DFT results

compound	symmetry	case	theory	result
yttrium zinc tin oxide (Y₂ZnSnO₆)	C2/m, #12	P = 5 GPa	GLLB-SC	calculated minimum direct energy gap 4.976 eV
NaSrHgBi intermetallic	F4̄3m, #216	biaxially strained by -4.5% in the (001) plane	HSE03	calculated minimum direct energy gap 0.386 eV; hole effective mass (harmonic mean over directions) 0.140 m_e